DFT results

Crystal; Case; Functional; Remark; Result
Cl_O in low-density a-InGaZnO4 (5.24 g/cm³); E_F at the CB minimum, chemical potentials set to half the Cl2 and O2 energies, oxygen site previously 1.82 Å from Ga, 1.90 Å from Zn and 2.11 Å from In; HSE06; "a learned potential made the glass; not checked against measurements; one site in one model; the ion has left its site, so it's more like an interstitial near a neutral vacancy"; formation energy (charge -1) 2.10 eV
CoH(PF3)2 on Co(0001); -; optB88-vdW//rev-vdW-DF2; "the same calculation in rev-vdW-DF2 missed its lab check; some starts fell apart, so it may be short-lived"; formation energy (against Co(s), HF(g), PH3(g) and H2(g)) -5.07 eV
Ir(CH2CHCH)(CO)3 adsorbed on Si-terminated IrSi(011) (axes b < a < c); -; optB88-vdW//rev-vdW-DF2; "the same calculation in rev-vdW-DF2 missed its lab check; some starts fell apart, so it may be short-lived"; formation energy (against Ir(s), CH4(g), H2O(g) and H2(g)) 7.27 eV
CH3N on Rh(111); -; optB88-vdW//rev-vdW-DF2; the same calculation in rev-vdW-DF2 missed its lab check; formation energy (against CH4(g), NH3(g) and H2(g)) 0.31 eV
CHCHCHCH adsorbed on Si-terminated tetragonal MoSi2(112); -; rev-vdW-DF2; this method missed its lab check; formation energy (against CH4(g) and H2(g)) 4.14 eV
CHNH2 on Mo(110); -; rev-vdW-DF2; this method missed its lab check; formation energy (against CH4(g), NH3(g) and H2(g)) 0.26 eV
SiF adsorbed on Si-terminated PtSi(011) (axes b < a < c); -; r²SCAN+rVV10//rev-vdW-DF2; the same calculation in rev-vdW-DF2 missed its lab check; formation energy (against HF(g), SiH4(g) and H2(g)) -1.48 eV
Ta(HBr)N(ads) on nitrogen-terminated ε-TaN(10-11); -; optB88-vdW//rev-vdW-DF2; the same calculation in rev-vdW-DF2 missed its lab check; formation energy (against Ta(s), HBr(g), NH3(g) and H2(g)) -1.26 eV
Al(CH3CH(CH2)CH3)Br fragment adsorbed on the (111) surface of Al3Sc terminated by both aluminum and scandium; -; rev-vdW-DF2; this method missed its lab check; formation energy (against Al(s), HBr(g), CH4(g) and H2(g)) -0.03 eV
O2 molecule at an interstitial site in amorphous InGaZnO with an In:Ga:Zn ratio of 1:3:6; E_F = E_CBM, with respect to O2(g), site bordering a void, geometry at charge 0: spin-triplet O2, both O atoms without metal bonds; HISS; "a learned potential made the glass; not checked against measurements, and a related check on crystals missed; without dispersion; one site in one model; includes a lasting rearrangement of the glass"; formation energy (charge -2) -2.29 eV
cyclo[CCCHCHCH] adsorbed on Si-terminated CoSi2(111); -; RPBE//rev-vdW-DF2; the same calculation in rev-vdW-DF2 missed its lab check; formation energy (against CH4(g) and H2(g)) 7.52 eV
Si(CH3)(OC(CH3)(CHC(CH3)(O))) on a (111)-oriented nickel surface; -; r²SCAN+rVV10//rev-vdW-DF2; the same calculation in rev-vdW-DF2 missed its lab check; formation energy (against CH4(g), SiH4(g), H2O(g) and H2(g)) 3.08 eV
Al(acac)Cl adsorbed on Al/Ir-terminated IrAl(110); acac: acetylacetonate; RPBE//rev-vdW-DF2; the same calculation in rev-vdW-DF2 missed its lab check; formation energy (against Al(s), CH4(g), H2O(g), HCl(g) and H2(g)) 3.02 eV
interstitial H near the interface of HfO2/SiO2 on Si(110); 0.1 Å into the amorphous SiO2 from interface 3, the second interface of SiO2 with HfO2, bonded to 1 O at charge +1, bonded to 2 Hf at charge -1, Fermi level at the VBM of Si, against H2 molecules; HISS; "one site in one model; not checked against measurements"; "formation energy (charge +1) -0.16 eV; formation energy (charge 0) 2.45 eV; formation energy (charge -1) 2.48 eV"
single-atom O adsorbate on the mixed N+Ti termination of TiN(100); -; r²SCAN+rVV10//rev-vdW-DF2; the same calculation in rev-vdW-DF2 missed its lab check; formation energy (against H2O(g) and H2(g)) -0.81 eV
adsorbed SiIN(C(CH3)(NCH(CH3)2))(CH(CH3)2) on CoSi(100) (Co/Si termination); -; RPBE//rev-vdW-DF2; the same calculation in rev-vdW-DF2 missed its lab check; formation energy (against CH4(g), NH3(g), SiH4(g), HI(g) and H2(g)) 7.29 eV
O2 molecule at an interstitial site in amorphous InGaZnO with an In:Ga:Zn ratio of 2:1:2; at a site beside a void where it rests at charge 0 as a triplet O2 molecule, with O bonded to Zn at 2.35 Å, and O bonded to In at 2.56 Å, Fermi level at the conduction band minimum, against O2 gas; HSE06; "a learned potential made the glass; not checked against measurements, and a related check on crystals missed; without dispersion; one site in one model"; "formation energy (charge 0) 1.42 eV; formation energy (charge -1) 0.83 eV; formation energy (charge -2) 0.40 eV"
cyclo[C(C)CHCHCHCH] surface species on iridium (211); -; r²SCAN+rVV10//rev-vdW-DF2; the same calculation in rev-vdW-DF2 missed its lab check; formation energy (against CH4(g) and H2(g)) 5.51 eV
near-interfacial oxygen vacancy in the Al2O3/GaN(0001) system; 1.1 Å from the N-face GaN (000-1) interface (interface 2) into the amorphous Al2O3, bonded to 3 Al, E_F at the GaN VBM, O2-molecule reservoir; r²SCAN; "one site in one model; the defect moves or rebonds away from this site; not checked against measurements"; "formation energy (charge 0) 6.07 eV; formation energy (charge -1) 9.16 eV"
CHCC adsorbed on Si-terminated C49-TiSi2(021) (axes a < c < b); -; r²SCAN+rVV10//rev-vdW-DF2; the same calculation in rev-vdW-DF2 missed its lab check; formation energy (against CH4(g) and H2(g)) 4.35 eV
Rh(CH2CHCH) adsorbed on Si-terminated MnP-type RhSi(011) (axes b < a < c); -; r²SCAN+rVV10//rev-vdW-DF2; the same calculation in rev-vdW-DF2 missed its lab check; formation energy (against Rh(s), CH4(g) and H2(g)) 3.27 eV
V_O near the interface of amorphous SiO2 deposited on monolayer MoS2; in a-SiO2, 1.8 Å from interface 1, site bonded to 2 Si, E_F at the monolayer MoS2 VBM, referenced to molecular O2; r²SCAN+rVV10; "one site in one model; not converged with the cell's size; not checked against measurements"; formation energy (charge +1) 6.37 eV
CN adsorbate on the Al/Ni-terminated NiAl(110) facet; -; rev-vdW-DF2; this method missed its lab check; formation energy (against CH4(g), NH3(g) and H2(g)) 2.27 eV
Zr(CH3)Cp2 adsorbed on Si-terminated ZrSi2(021) (axes c < a < b); -; rev-vdW-DF2; this method missed its lab check; formation energy (against Zr(s), CH4(g) and H2(g)) 8.77 eV
Mo(NH2)F5 on Mo/N-terminated β-Mo2N(001); -; RPBE//rev-vdW-DF2; the same calculation in rev-vdW-DF2 missed its lab check; formation energy (against Mo(s), HF(g), NH3(g) and H2(g)) -3.59 eV
interstitial C near SiO2 on the (0001) and (000-1) faces of 4H-SiC; 0.9 Å into the amorphous SiO2 from interface 2, the C face, (000-1), of 4H-SiC against SiO2, bonded to 2 O + 1 Si at charge +1, bonded to 2 O + 2 Si at charge -2, Fermi level at the VBM of 4H-SiC, against graphite; r²SCAN; "one site in one model; includes a wider rearrangement of the stack; the defect moves or rebonds away from this site; not checked against measurements"; formation energy (charge +1) 2.82 eV
atomic C adsorbed on Ni/Si-terminated NiSi(010) (axes b < a < c); -; r²SCAN+rVV10//rev-vdW-DF2; the same calculation in rev-vdW-DF2 missed its lab check; formation energy (against CH4(g) and H2(g)) 1.84 eV
CHC(CH)O adsorbed on Ru(10-15); -; RPBE//rev-vdW-DF2; the same calculation in rev-vdW-DF2 missed its lab check; formation energy (against CH4(g), H2O(g) and H2(g)) 4.30 eV
vacant O site near the boundary between non-crystalline Al2O3 and non-crystalline InGa3Zn2O8; distance to interface 1 = 4.0 Å, in a-InGa3Zn2O8, neighbors 2 × Ga, 1 × In, E_F − E_VBM(a-InGa3Zn2O8) = 0, μ from the O2 molecule; HISS; "one site in one model; a nearby site is lower; a lower state of another sort isn't counted; not converged with the cell's size; a lower structure may be missing; not checked against measurements"; formation energy (charge +2) -2.00 eV
CH2C on Cu(111); -; rev-vdW-DF2; this method missed its lab check; formation energy (against CH4(g) and H2(g)) 3.33 eV
an interstitial O2 molecule in amorphous Ga-Zn oxide (Ga:Zn = 2:1); at a site beside a void where it rests at charge 0 as a triplet O2 molecule, with O bonded to no metal, and O bonded to no metal, Fermi level at the conduction band minimum, against O2 gas; DD-PBE0; "a learned potential made the glass; not checked against measurements, and a related check on crystals missed; without dispersion; one site in one model"; "formation energy (charge 0) 0.38 eV; formation energy (charge -1) -0.72 eV; formation energy (charge -2) -1.98 eV"
single hydrogen atom at an oxygen vacancy site in amorphous In-Ga-Zn oxide, cation ratio In:Ga:Zn = 5:1:6; site-averaged, E_F at the CBM, relative to ½O2 and ½H2; HSE06; "a learned potential made the glass; not checked against measurements"; formation energy (charge +1) 2.62 eV